First-principles data

(112) gadolinium orthoaluminate perovskite surface (Pnma), against: SiC / r2SCAN (remark: about 0.3 eV less on a face of like energy) / semilocal ionization energy 7.20 eV / E_vac − E_CBM (semilocal DFT) 2.37 eV
Li2SrO2 (P-3m1), (01-11) surface / r2SCAN / semilocal ionization energy 4.01 eV / E_vac − E_CBM (semilocal DFT) -0.83 eV
(100) BaThS4 surface (P2_1), against: TiO2 / r2SCAN+rVV10 / semilocal ionization energy 5.36 eV / E_vac − E_CBM (semilocal DFT) 4.08 eV
SrSnF6 (P42/m), (102) surface, atoms: as cut, against: CdTe / r2SCAN+rVV10 / semilocal ionization energy 10.22 eV / E_vac − E_CBM (semilocal DFT) 4.30 eV / conduction-band discontinuity ΔE_C with respect to CdTe (no hybrid-functional correction) 0.04 eV / hole barrier height Φ_h from CdTe (semilocal DFT) 4.72 eV / limiting barrier height for carriers from CdTe without a hybrid functional 0.04 eV
(010) KVN2 surface (Cmce) / r2SCAN+rVV10 / semilocal ionization energy 3.30 eV / E_vac − E_CBM (semilocal DFT) 1.86 eV
(22-3) Mg3CdTeSe3 surface (Cm), against: water / r2SCAN+rVV10 / semilocal ionization energy 6.25 eV / E_vac − E_CBM (semilocal DFT) 3.82 eV
(100) Ba2BeAlO3N surface (C2/m) / r2SCAN+rVV10 / semilocal ionization energy 1.32 eV / E_vac − E_CBM (semilocal DFT) -1.40 eV
(0001) RbLa2PS2 surface (P-3m1) / r2SCAN+rVV10 (remark: about 2.6 eV more on a face of like energy) / semilocal ionization energy 1.64 eV / E_vac − E_CBM (semilocal DFT) 0.21 eV
Cd(OH)Cl (cadmium hydroxide chloride) (P6_3mc), (10-10) surface, against: Si / r2SCAN+rVV10 / semilocal ionization energy 7.74 eV / E_vac − E_CBM (semilocal DFT) 4.65 eV
(100) KMgAs surface (P4/nmm), atoms: as cut / r2SCAN+rVV10 / semilocal ionization energy 4.13 eV / E_vac − E_CBM (semilocal DFT) 2.34 eV
(001) Cs3Ta2As4O12Cl surface (P-1) / r2SCAN / semilocal ionization energy 4.38 eV / E_vac − E_CBM (semilocal DFT) 0.75 eV
Gd2O2(SO4) (C2/c), (310) surface, against: SiC / r2SCAN / semilocal ionization energy 7.14 eV / E_vac − E_CBM (semilocal DFT) 2.29 eV
V3F14 (P21/c), (100) surface / r2SCAN+rVV10 / semilocal ionization energy 7.57 eV / E_vac − E_CBM (semilocal DFT) 6.90 eV
(110) LiMgPdSn-type TiFeCoAl surface, atoms: as cut / r2SCAN+rVV10 / semilocal ionization energy 4.91 eV / E_vac − E_CBM (semilocal DFT) 4.47 eV
SrB2O4 (Pbcn), (001) surface / r2SCAN+rVV10 / semilocal ionization energy 6.36 eV / E_vac − E_CBM (semilocal DFT) 0.72 eV
(001) CrW2Mo2O15 surface (P-1) / r2SCAN+rVV10 (remark: the crystal distorts in a learned potential) / semilocal ionization energy 8.91 eV / E_vac − E_CBM (semilocal DFT) 6.75 eV